Formula	Symmetry	Theory	Result
LaIn₄	Imma	r2SCAN	electric field gradient (EFG) Vzz at lanthanum nuclei 1.37 ×10²¹ V/m²; lanthanum electric field gradient (EFG) asymmetry parameter 0.99; magnitude of e²qQ/h at the La site 6.84 MHz; highest La NQR frequency 1.31 MHz
Ti₄Nb₃Sn	P4/mmm	r2SCAN	average volume per atom 17.9 Å³ per atom
FrVCl₃	P6₃/mmc	r2SCAN+U+rVV10	density of states effective mass for electrons 5.0 mₑ; conduction band effective density of states Nc at 300 K 2.8e+20 per cm³; spacing of the two lowest conduction bands in the spin channel of the CBM 0.00 eV; hole effective mass 18 mₑ; density of states effective mass of holes 17 mₑ; Nv at 300 K 1.8e+21 per cm³
Ca₄Pd₃Pt	P4/mmm	r2SCAN	bulk resistivity times mean free path along the axis where the product is largest 24.3 ×10⁻¹⁶ Ω m²
MnCu4In	F-43m	r2SCAN	ΔEf -0.06 eV atom⁻¹
VW2Ir3	Pmmm	r2SCAN	average volume per atom 14.5 Å³ per atom
BaAg₂InGe	Imm2	r2SCAN	magnitude of e²qQ/h at the In site 114 MHz; highest In NQR frequency 18.8 MHz; electric field gradient (EFG) Vzz at germanium nuclei 3.96 ×10²¹ V/m²; germanium electric field gradient (EFG) asymmetry parameter 0.38; magnitude of e²qQ/h at the Ge site 18.8 MHz; highest Ge NQR frequency 3.09 MHz
Sc₂Ti₄Si₃N₃	C2/c	r2SCAN	interband part of Im ε(ω) at a photon energy of 3 eV 12; interband part of Im ε(ω) at a photon energy of 5 eV 10
Pd₂N₂F₃	C2/m	r2SCAN+rVV10	energy separation to the next valence band of the same spin 0.44 eV
CeAuI6	P-1	r2SCAN+rVV10	minimum Au–I interatomic distance 2.71 Å; minimum Ce–I interatomic distance 2.97 Å
KNa₂AgBr₄	Cmcm	r2SCAN+rVV10	density of states effective mass for electrons 0.38 mₑ; conduction band effective density of states Nc at 300 K 5.9e+18 per cm³; ΔE to next CB 0.60 eV; hole effective mass 2.5 mₑ; density of states effective mass of holes 4.2 mₑ; Nv at 300 K 2.2e+20 per cm³
NaCeP₂O₇	Pnma	r2SCAN+U	minimum P–O interatomic distance 1.50 Å; minimum Na–O interatomic distance 2.28 Å; minimum Ce–O interatomic distance 2.36 Å